compound, symmetry, system, theory, remark, result
substitutional Y on the Ti site at the (101)-oriented head-to-tail 90° domain wall of tetragonal PbTiO3, -, "defect charge -1, position (0.5, 0.5, 0.5) in the cell of the nonpolar reference structure, wall area per defect 89 Å²", LDA on r²SCAN+rVV10 geometries, "not checked against measurements; the periodic cell distorts the wall's potential step; uncorrected for its images' field, which can attract the wall", "defect–wall interaction energy, with attraction counted as positive 0.156 eV; unsigned energy difference of the defect between the two domains 0.004 eV"
AlSb (F-43m) with Si on 6.25% of the Al sites (1.1×10²¹ cm⁻³), -, "periodic array of neutral dopants, at the undoped r2SCAN+rVV10 lattice, no spin-orbit coupling", TASK on r²SCAN geometries, not checked against measurements, "calculated centre of gravity of the minority-spin impurity band in the band gap above the top of the valence band 2.06 eV; calculated lower edge of the minority-spin impurity band in the gap relative to the VBM 1.66 eV; calculated top of the minority-spin in-gap impurity band relative to the VBM 2.20 eV; occupancy of the minority-spin in-gap impurity band 9 %; in-gap IB weight on Si (minority spin, ↓) 20 %; degree of localisation of the minority-spin in-gap impurity band on the atoms neighbouring Si 44 %"
"Si–Si acid hydrolysis of Si(SiH3)2F-SiH3 (silicon cluster model, aqueous, with H3O⁺)", -, "3 added explicit waters, c(etchant) = 1 mol/L, direct no-adduct path instead of the lowest path located", ωB97M-V/SMD//B3LYP-D4, "this method missed its lab check; probably too high, as the hydronium must stay beside the bond", Gibbs free energy of activation ΔG‡ at 25 °C for the greatest climb from the reactants or any previously reached minimum 167.2 kJ/mol
wurtzite GaN, -, "Mn–P defect pair (MnGa–PN), charge +1, spin 3/2, about Cs symmetry, nucleus: Ga with 4 N at 1.93 to 1.98 Å, 3.28 Å from the atom with the most spin, mean of 2 alike", PBEsol on HSE06 geometries, the isotropic part lacks core polarization, gallium-69 contact hyperfine constant 35.7 MHz; ⁶⁹Ga anisotropic hyperfine parameter b (A∥ = a + 2b) 2.04 MHz
TiSi, Pnma, Ni on Si's site, RPBE on r²SCAN geometries, not checked against measurements, solution energy of Ni relative to bulk Ni and bulk Si 0.72 eV
amorphous-phase Ga2O3, -, "Ga atom (bonded to 4 O; to 5 O without the defect; 2.05 Å from the defect) at an O vacancy (charge 0; the missing O was bonded to 3 Ga; nearest metals Ga at 1.5 Å, Ga at 1.6 Å, Ga at 2.1 Å, Ga at 3.2 Å and Ga at 3.4 Å)", HSE06 on r²SCAN geometries, such values missed their lab check; a learned potential made the glass, NQCC C_Q for Ga-71 26.1 MHz
tin substituted for silicon at the (131) twin boundary in C54-structured TiSi2, -, "one solute atom per 0.73 nm², substituted for Si lying 1.4 Å from the boundary plane, a and c taken as the shortest and longest axes", DFT-r2SCAN, not checked against measurements, E_seg relative to a substitutional site in bulk TiSi2 (negative if bound) 0.02 eV
"monoclinic HfO2(010) slab contacted on both sides by TiN(001), with a surplus of 7.5 O atoms nm⁻²", -, N atom (bonded to 1 N at 1.40 Å and 3 Ti at 2.00 to 2.08 Å; bonded to the added N; in the electrode's outer plane) at interstitial N (in the electrode's outer plane) in a stack, r²SCAN ΔSCF, atoms' shifts narrowly missed their lab check; one small model of the interface; includes a wider rearrangement of the stack, "N 1s XPS peak position in binding energy (EF = 0, calibrated to one measured peak) 397.41 eV; N 1s core-level shift relative to the mean binding energy inside the defect-free electrode 0.34 eV"